According to r²SCAN, an O atom (of a hydroxyl; neighbours Zn at 1.94 Å (which has 4 O), Zn at 1.95 Å (4 O), In at 2.56 Å (4 O); H at 0.995 Å; 1.0 Å from the defect) at interstitial H (charge -1; as a hydroxyl; nearest metals Zn at 2.4 Å, Zn at 2.4 Å, Zn at 2.4 Å, Zn at 2.9 Å and Zn at 3.0 Å) in amorphous InGaZnO4 (remark: not checked against measurements; a learned potential made the glass; metals trap two of the electrons, and in HSE06 such forms are almost never as stable as charge +1; includes a lasting rearrangement of the glass; without the cell's charged background, about 0.2 eV higher per unit of positive charge; with the core hole its sign may differ) has an initial-state O 1s binding-energy shift (relative to its element's mean in the defect-free film) of 0.44 eV and an initial-state O 1s binding-energy shift (relative to the same atom without the defect) of 0.57 eV.